With r2SCAN meta-GGA, we obtain for an O atom (bonded to 2 In and 1 Zn; 3.94 Å from the defect) at an O vacancy holding one H (charge -1; as H on metal; the missing O was bonded to 2 In, 1 Ga and 1 Zn; nearest metals Zn at 2.1 Å, Ga at 2.2 Å, In at 2.6 Å, Ga at 3.2 Å and In at 3.2 Å) in a-InGaZnO4 at a low density of 4.75 g/cm³ (remark: not checked against measurements; a learned potential made the glass; it may ionize in a larger cell; metals trap two of the electrons, and in HSE06 such forms are almost never as stable as charge +1; includes a lasting rearrangement of the glass; without the cell's charged background, about 0.2 eV higher per unit of positive charge; with the core hole its sign may differ) an O 1s XPS binding energy shift (initial-state approximation) referenced to the mean of all O sites in the defect-free film of -0.30 eV and an initial-state O 1s core-level shift (CLS) from the same atom's binding energy in the pristine structure of 0.08 eV.